hafnon (hafnium(IV) silicate), neutral O monovacancy, oxygen chemical potential at its upper limit
functional: r2SCAN
formation energy: 6.19 eV

AgMg₂InSe₄ (Pmn2₁), neutral Se monovacancy, selenium chemical potential at its upper limit
functional: r2SCAN
formation energy: 2.87 eV

Mg₂VN₃ (Cmc2₁), neutral vanadium monovacancy, vanadium chemical potential at its upper limit
functional: r2SCAN
formation energy: 8.62 eV

LiNb₃O₈ (lithium triniobate) (P2₁/c), neutral Nb monovacancy, niobium chemical potential at its upper limit
functional: r2SCAN
formation energy: 13.29 eV

Nd₂MnGaO₆ (P2₁/c), neutral O monovacancy, oxygen chemical potential at its upper limit
functional: r2SCAN
formation energy: 4.81 eV

Zn₃BeS₄ (R3m), neutral Zn monovacancy, zinc chemical potential at its upper limit
functional: r2SCAN
formation energy: 4.40 eV

Ti₄SiN₂ (P6₃/mmc), neutral N monovacancy, nitrogen chemical potential at its upper limit
functional: r2SCAN
formation energy: 4.56 eV

Cu₂BeSnTe₄ (I4̄), neutral Te monovacancy, tellurium chemical potential at its upper limit
functional: HSE06
formation energy: 1.79 eV

K₂B₄O₇ (dipotassium tetraborate) (P1̄), neutral B monovacancy, boron chemical potential at its upper limit
functional: r2SCAN
formation energy: 9.01 eV

MnAl2O4 spinel (Fd-3m), neutral O vacancy, O-rich
functional: r2SCAN
formation energy: 6.45 eV

gurimite (barium orthovanadate), neutral vanadium monovacancy, vanadium chemical potential at its upper limit
functional: r2SCAN
formation energy: 13.29 eV

Au₂Bi₃ (P6₃/mmc), neutral Bi monovacancy, bismuth chemical potential at its upper limit
functional: r2SCAN+rVV10
formation energy: 0.72 eV